Simulation summary

- ZrCrV4C2 (space group No. 12), superlattice with a 2 + 2 repeat: r2SCAN atomic volume 11.7 Å³/atom